{"compound": "vacancy-compensated Lu-doped Pca2₁ HfO₂, Lu on 6.25% of cation sites and vacancies on 1.56% of O sites", "system": "(111) film at -2% biaxial strain, one quasi-random Hf30Lu2O63 cell, uniform polarization reversal with oxygen crossing the cation planes, through Pbcm", "method": "DFT (PBEsol)", "remark": "the same calculation in r2SCAN+rVV10 missed its lab check; real films switch at far lower fields", "intrinsic E_c from the steepest slope of the path (forward) [MV/cm]": 18.6, "intrinsic coercive field for backward switching, from the steepest slope of the energy path [MV/cm]": 20.9}
{"compound": "gaseous Mn(iPr-amd)2⁻", "system": "septet, anion of: bis(N,N'-diisopropylacetamidinato)manganese", "method": "ωB97X-D3(BJ)", "remark": "the ion is at best metastable", "Hirshfeld charge on Mn [e]": 0.06, "Hirshfeld charge on each N,N'-diisopropylacetamidinato ligand [e]": -0.53, "Mn Hirshfeld spin population": 5.45, "lowest Hirshfeld spin population on one N,N'-diisopropylacetamidinato ligand": 0.27, "highest Hirshfeld spin population on one N,N'-diisopropylacetamidinato ligand": 0.28}